Simulation summary

crystal; symmetry; theory; crystallographic density D_x [g cm⁻³]; energy above the convex hull of competing phases [meV per atom]; atomization energy per atom [eV per atom]
radium barium oxide Ra3BaO4; P-6m2, hexagonal; r²SCAN; 8.07; 18; 4.78
glaserite-type V2YK3O8; -; r²SCAN; 3.17; 6; 5.57